Calculations on tmeda adsorbed on Ni/Si-terminated NiSi(010) (axes b < a < c) (tmeda: tetramethylethylenediamine) with rev-vdW-DF2 (remark: this method missed its lab check on binding energies) yield a harmonic-oscillator adsorption free energy at 10 Pa, 200 °C of 0.02 eV, a harmonic-oscillator adsorption free energy at 10 Pa, 300 °C of 0.33 eV and a harmonic-oscillator adsorption free energy at 10 Pa, 400 °C of 0.63 eV.
With optB88-vdW//rev-vdW-DF2, we obtain for N2 adsorbate on RuAl(100), Al-terminated (remark: the same calculation in rev-vdW-DF2 missed its lab check on binding energies) a harmonic-oscillator adsorption free energy at 10 Pa, 200 °C of 0.53 eV, a harmonic-oscillator adsorption free energy at 10 Pa, 300 °C of 0.79 eV and a harmonic-oscillator adsorption free energy at 10 Pa, 400 °C of 1.04 eV.
Calculations on SiF3N(CH3)2 adsorbate on CoSi2(111), Si-terminated with optB88-vdW//rev-vdW-DF2 (remark: the same calculation in rev-vdW-DF2 missed its lab check on binding energies) yield a harmonic-oscillator adsorption free energy at 10 Pa, 200 °C of 0.70 eV, a harmonic-oscillator adsorption free energy at 10 Pa, 300 °C of 0.97 eV and a harmonic-oscillator adsorption free energy at 10 Pa, 400 °C of 1.23 eV.
With r2SCAN+rVV10//rev-vdW-DF2, we obtain for the BH2N(C(CH3)(NCH3))(CH3) adsorbate on the Ru(0001) slab (remark: the same calculation in rev-vdW-DF2 missed its lab check on binding energies) a harmonic-oscillator adsorption free energy at 10 Pa, 200 °C of -2.44 eV, a harmonic-oscillator adsorption free energy at 10 Pa, 300 °C of -2.10 eV and a harmonic-oscillator adsorption free energy at 10 Pa, 400 °C of -1.77 eV.
With optB88-vdW//rev-vdW-DF2, we obtain for Rh(211) with adsorbed CH3CH2CHCH2 (remark: the same calculation in rev-vdW-DF2 missed its lab check on binding energies) a harmonic-oscillator adsorption free energy at 10 Pa, 200 °C of -0.44 eV, a harmonic-oscillator adsorption free energy at 10 Pa, 300 °C of -0.17 eV and a harmonic-oscillator adsorption free energy at 10 Pa, 400 °C of 0.10 eV.
Calculations on Mo(321) with adsorbed MoOBr2 with RPBE//rev-vdW-DF2 (remark: the same calculation in rev-vdW-DF2 missed its lab check on binding energies; a pose with a barely broken bond is lower; some starts fell apart, so it may be short-lived) yield a harmonic-oscillator adsorption free energy at 10 Pa, 200 °C of -3.04 eV, a harmonic-oscillator adsorption free energy at 10 Pa, 300 °C of -2.73 eV and a harmonic-oscillator adsorption free energy at 10 Pa, 400 °C of -2.44 eV.
Calculations on MoCl5 on Si-terminated hexagonal MoSi2(10-11) with optB88-vdW//rev-vdW-DF2 (remark: the same calculation in rev-vdW-DF2 missed its lab check on binding energies; the surface itself rearranges) yield a harmonic-oscillator adsorption free energy at 10 Pa, 200 °C of -1.48 eV, a harmonic-oscillator adsorption free energy at 10 Pa, 300 °C of -1.18 eV and a harmonic-oscillator adsorption free energy at 10 Pa, 400 °C of -0.88 eV.
Calculations on C2H4 adsorbed on RhSi(011) (MnP type, b < a < c setting) with Si termination with r2SCAN+rVV10//rev-vdW-DF2 (remark: the same calculation in rev-vdW-DF2 missed its lab check on binding energies) yield a harmonic-oscillator adsorption free energy at 10 Pa, 200 °C of 0.08 eV, a harmonic-oscillator adsorption free energy at 10 Pa, 300 °C of 0.34 eV and a harmonic-oscillator adsorption free energy at 10 Pa, 400 °C of 0.59 eV.
Calculations on Cu(111) with adsorbed CH3CH2CH3 with rev-vdW-DF2 (remark: this method missed its lab check on binding energies) yield a harmonic-oscillator adsorption free energy at 10 Pa, 200 °C of 0.75 eV, a harmonic-oscillator adsorption free energy at 10 Pa, 300 °C of 0.96 eV and a harmonic-oscillator adsorption free energy at 10 Pa, 400 °C of 1.17 eV.
Calculations on adsorbed C2H6 on Al/Rh-terminated RhAl(110) with optB88-vdW//rev-vdW-DF2 (remark: the same calculation in rev-vdW-DF2 missed its lab check on binding energies) yield a harmonic-oscillator adsorption free energy at 10 Pa, 200 °C of 0.67 eV, a harmonic-oscillator adsorption free energy at 10 Pa, 300 °C of 0.87 eV and a harmonic-oscillator adsorption free energy at 10 Pa, 400 °C of 1.06 eV.
With r2SCAN+rVV10//rev-vdW-DF2, we obtain for Ir(C2H4)2(acac)(ads) on Ir(211) (acac: acetylacetonate) (remark: the same calculation in rev-vdW-DF2 missed its lab check on binding energies) a harmonic-oscillator adsorption free energy at 10 Pa, 200 °C of -2.39 eV, a harmonic-oscillator adsorption free energy at 10 Pa, 300 °C of -2.06 eV and a harmonic-oscillator adsorption free energy at 10 Pa, 400 °C of -1.73 eV.
With rev-vdW-DF2, we obtain for NO adsorbate on NbSi2(10-12), Si-terminated (remark: this method missed its lab check on binding energies; the surface itself rearranges; some starts fell apart, so it may be short-lived) a harmonic-oscillator adsorption free energy at 10 Pa, 200 °C of -1.60 eV, a harmonic-oscillator adsorption free energy at 10 Pa, 300 °C of -1.34 eV and a harmonic-oscillator adsorption free energy at 10 Pa, 400 °C of -1.09 eV.
With rev-vdW-DF2, we obtain for HF adsorbate on Mo5Si3(110), Si-terminated (remark: this method missed its lab check on binding energies) a harmonic-oscillator adsorption free energy at 10 Pa, 200 °C of 0.71 eV, a harmonic-oscillator adsorption free energy at 10 Pa, 300 °C of 0.89 eV and a harmonic-oscillator adsorption free energy at 10 Pa, 400 °C of 1.07 eV.
Calculations on CpH adsorbed on Al-terminated γ-TiAl(110) with r2SCAN+rVV10//rev-vdW-DF2 (remark: the same calculation in rev-vdW-DF2 missed its lab check on binding energies; the slab's lower magnetic state isn't used) yield a harmonic-oscillator adsorption free energy at 10 Pa, 200 °C of 0.59 eV, a harmonic-oscillator adsorption free energy at 10 Pa, 300 °C of 0.85 eV and a harmonic-oscillator adsorption free energy at 10 Pa, 400 °C of 1.10 eV.
With rev-vdW-DF2, we obtain for surface-bound SiI2 on silicon-terminated C54-TiSi2(111) (remark: this method missed its lab check on binding energies; some starts fell apart, so it may be short-lived) a harmonic-oscillator adsorption free energy at 10 Pa, 200 °C of -0.86 eV, a harmonic-oscillator adsorption free energy at 10 Pa, 300 °C of -0.59 eV and a harmonic-oscillator adsorption free energy at 10 Pa, 400 °C of -0.32 eV.
With rev-vdW-DF2, we obtain for Al(Me-amd)(C2H5)2 adsorbed on Al/Ir-terminated IrAl(110) (Me-amd: N,N'-dimethylacetamidinate) (remark: this method missed its lab check on binding energies) a harmonic-oscillator adsorption free energy at 10 Pa, 200 °C of -0.34 eV, a harmonic-oscillator adsorption free energy at 10 Pa, 300 °C of 0.03 eV and a harmonic-oscillator adsorption free energy at 10 Pa, 400 °C of 0.39 eV.
With rev-vdW-DF2, we obtain for Ni(111) with adsorbed SiH2(CH3)2 (remark: this method missed its lab check on binding energies; some starts fell apart, so it may be short-lived) a harmonic-oscillator adsorption free energy at 10 Pa, 200 °C of 0.76 eV, a harmonic-oscillator adsorption free energy at 10 Pa, 300 °C of 0.97 eV and a harmonic-oscillator adsorption free energy at 10 Pa, 400 °C of 1.18 eV.
With r2SCAN+rVV10//rev-vdW-DF2, we obtain for AlCl2I adsorbed on Al-terminated Al3Ta(110) (remark: the same calculation in rev-vdW-DF2 missed its lab check on binding energies) a harmonic-oscillator adsorption free energy at 10 Pa, 200 °C of -1.20 eV, a harmonic-oscillator adsorption free energy at 10 Pa, 300 °C of -0.93 eV and a harmonic-oscillator adsorption free energy at 10 Pa, 400 °C of -0.66 eV.
Calculations on AlH2(N(CH3)2) adsorption on Al/Sc-terminated Al3Sc(111) with rev-vdW-DF2 (remark: this method missed its lab check on binding energies) yield a harmonic-oscillator adsorption free energy at 10 Pa, 200 °C of -0.65 eV, a harmonic-oscillator adsorption free energy at 10 Pa, 300 °C of -0.37 eV and a harmonic-oscillator adsorption free energy at 10 Pa, 400 °C of -0.10 eV.
With optB88-vdW//rev-vdW-DF2, we obtain for Pt(111) with adsorbed O2 (remark: the same calculation in rev-vdW-DF2 missed its lab check on binding energies) a harmonic-oscillator adsorption free energy at 10 Pa, 200 °C of 0.39 eV, a harmonic-oscillator adsorption free energy at 10 Pa, 300 °C of 0.64 eV and a harmonic-oscillator adsorption free energy at 10 Pa, 400 °C of 0.89 eV.
With optB88-vdW//rev-vdW-DF2, we obtain for W(110) with adsorbed SiCl(CH3)3 (remark: the same calculation in rev-vdW-DF2 missed its lab check on binding energies) a harmonic-oscillator adsorption free energy at 10 Pa, 200 °C of 0.44 eV, a harmonic-oscillator adsorption free energy at 10 Pa, 300 °C of 0.67 eV and a harmonic-oscillator adsorption free energy at 10 Pa, 400 °C of 0.90 eV.
Calculations on adsorbed AlI3 on Al/Co-terminated CoAl(110) with r2SCAN+rVV10//rev-vdW-DF2 (remark: the same calculation in rev-vdW-DF2 missed its lab check on binding energies; an adsorbate has partly split; the slab's lower magnetic state isn't used) yield a harmonic-oscillator adsorption free energy at 10 Pa, 200 °C of -2.52 eV, a harmonic-oscillator adsorption free energy at 10 Pa, 300 °C of -2.24 eV and a harmonic-oscillator adsorption free energy at 10 Pa, 400 °C of -1.97 eV.
With optB88-vdW//rev-vdW-DF2, we obtain for NO adsorbate on Al3Ti(110), Al-terminated (remark: the same calculation in rev-vdW-DF2 missed its lab check on binding energies) a harmonic-oscillator adsorption free energy at 10 Pa, 200 °C of -1.92 eV, a harmonic-oscillator adsorption free energy at 10 Pa, 300 °C of -1.66 eV and a harmonic-oscillator adsorption free energy at 10 Pa, 400 °C of -1.40 eV.
Calculations on CH2NH adsorbed on Co(0001) with RPBE//rev-vdW-DF2 (remark: the same calculation in rev-vdW-DF2 missed its lab check on binding energies) yield a harmonic-oscillator adsorption free energy at 10 Pa, 200 °C of 0.73 eV, a harmonic-oscillator adsorption free energy at 10 Pa, 300 °C of 1.00 eV and a harmonic-oscillator adsorption free energy at 10 Pa, 400 °C of 1.26 eV.